{"formula": "orthorhombic Rb2Pt3Se4", "sg": "Fmmm", "case": "Cl on the Se site, 25% Cl substitution", "xc": "WC", "computed width of the largest electronic gap close to EF [eV]": 0.431, "computed E_gap (HOMO-LUMO) [eV]": 0.000}
{"formula": "WMoCu2Al8", "sg": "P312", "case": "neutral B interstitial, 36-atom cell", "xc": "DFT (r2SCAN)", "maximum host-atom displacement Δr_max [Å]": 0.549}
{"formula": "NiNb2S6", "sg": "C2/m", "xc": "rVV10", "formation energy per atom [eV per atom]": -0.95}
{"formula": "Al", "sg": "Fm-3m", "case": "neutral O interstitial, 27-atom cell", "xc": "DFT (PBEsol)", "remark": "doubtful: the k-mesh, or the interpolation on it, may be too coarse", "D(E) averaged from about 0.4 eV below to about 0.4 eV above EF [states/eV per atom]": 0.384}
{"formula": "(10-10)-oriented trigonal KRhSe2 surface", "sg": "P-3m1", "case": "thickness t = 9.9 Å", "xc": "DFT (PBEsol)", "electron affinity (EA) [eV]": 3.85}
{"formula": "hexagonal anhydrous calcium sulfate", "sg": "P6422", "xc": "vdW-DF3-opt1", "computed width of the largest electronic gap close to EF [eV]": 5.636, "computed E_gap (HOMO-LUMO) [eV]": 5.636}
{"formula": "(11-20)-oriented hexagonal K2AgAuTe2 surface", "sg": "P-6m2", "case": "thickness t = 7.0 Å", "xc": "DFT (PBEsol)", "surface energy per unit area [J/m²]": 0.34}
{"formula": "Ta2W3Mo2", "case": "film, in (10-11) orientation,, thickness ≈ 11 Å, indices referred to the ordered cell, Al substituted for the outermost Ta", "xc": "hybrid DFT (HSE06)", "computed energy band gap [eV]": 0.00}
{"formula": "(001)-oriented orthorhombic Ti2NbCo3 surface", "sg": "Imma", "case": "thickness t = 11.7 Å", "xc": "PET-OMat-S (machine-learned potential)", "surface energy per unit area [J/m²]": 2.08}
{"formula": "Mg2ScZn", "sg": "P4mm", "case": "(110) surface, 8.9 Å film", "xc": "MACE-MPA-0 (machine-learned potential)", "surface energy per unit area [J/m²]": 0.90}
{"formula": "monoclinic VNi2Ge", "sg": "P21/m", "xc": "DFT (PBEsol)", "formation energy per atom [eV per atom]": -0.29}
{"formula": "Ti2Nb3CN4", "sg": "P-6m2", "xc": "DFT (PBEsol)", "D(E) averaged from about 0.4 eV below to about 0.4 eV above EF [states/eV per atom]": 0.483}